Sc2TcIn (P4/mmm); GGA-PBEsol; logarithmic average phonon frequency ω_log: 12.7 meV; intrinsic London penetration depth: 53 nm; ξ_clean: 96 nm; relative spread of the superconducting gap Δk across the Fermi surface: 65 %; product λ⟨ω²⟩ of EPC constant and mean square phonon frequency: 199 meV²
TiTa2W (F-43m); GGA-PBEsol; logarithmic average phonon frequency ω_log: 13.6 meV; intrinsic London penetration depth: 36 nm; ξ_clean: 31 nm; relative spread of the superconducting gap Δk across the Fermi surface: 20 %; product λ⟨ω²⟩ of EPC constant and mean square phonon frequency: 291 meV²
Hg3In (Pm-3m, No. 221); GGA-PBEsol; logarithmic average phonon frequency ω_log: 3.7 meV; intrinsic London penetration depth: 35 nm; ξ_clean: 394 nm; relative spread of the superconducting gap Δk across the Fermi surface: 21 %; product λ⟨ω²⟩ of EPC constant and mean square phonon frequency: 27 meV²
hexagonal TiB2; GGA-PBEsol; logarithmic average phonon frequency ω_log: 52.3 meV; product λ⟨ω²⟩ of EPC constant and mean square phonon frequency: 513 meV²
Ba5Tl2In3Pb (P-6m2, No. 187); GGA-PBEsol; logarithmic average phonon frequency ω_log: 6.8 meV; intrinsic London penetration depth: 122 nm; ξ_clean: 742 nm; product λ⟨ω²⟩ of EPC constant and mean square phonon frequency: 33 meV²
ScAlSi (Cmcm, No. 63); GGA-PBEsol; logarithmic average phonon frequency ω_log: 26.7 meV; product λ⟨ω²⟩ of EPC constant and mean square phonon frequency: 245 meV²
La4Ac (R-3m, No. 166); GGA-PBEsol; logarithmic average phonon frequency ω_log: 6.4 meV; intrinsic London penetration depth: 69 nm; ξ_clean: 10 nm; relative spread of the superconducting gap Δk across the Fermi surface: 13 %; product λ⟨ω²⟩ of EPC constant and mean square phonon frequency: 105 meV²
TlCu4Se3 (P4/mmm, No. 123); GGA-PBEsol; logarithmic average phonon frequency ω_log: 8.4 meV; product λ⟨ω²⟩ of EPC constant and mean square phonon frequency: 41 meV²
CaCuSi (P-6m2, No. 187); GGA-PBEsol; logarithmic average phonon frequency ω_log: 9.8 meV; intrinsic London penetration depth: 47 nm; ξ_clean: 251 nm; relative spread of the superconducting gap Δk across the Fermi surface: 122 %; product λ⟨ω²⟩ of EPC constant and mean square phonon frequency: 191 meV²
LiAgB2 (R3m, No. 160); GGA-PBEsol; logarithmic average phonon frequency ω_log: 43.2 meV; intrinsic London penetration depth: 51 nm; ξ_clean: 38 nm; relative spread of the superconducting gap Δk across the Fermi surface: 167 %; product λ⟨ω²⟩ of EPC constant and mean square phonon frequency: 2631 meV²
Ti2Be (I4/mcm, No. 140); GGA-PBEsol; logarithmic average phonon frequency ω_log: 22.5 meV; intrinsic London penetration depth: 95 nm; ξ_clean: 2119 nm; product λ⟨ω²⟩ of EPC constant and mean square phonon frequency: 290 meV²
LiCaAl2 (R-3m, No. 166); GGA-PBEsol; logarithmic average phonon frequency ω_log: 21.3 meV; intrinsic London penetration depth: 51 nm; ξ_clean: 1688 nm; product λ⟨ω²⟩ of EPC constant and mean square phonon frequency: 246 meV²